{"formula": "Li₈SnO₆", "sg": "R-3, rhombohedral", "xc": "r²SCAN+rVV10", "static dielectric constant": 10.4}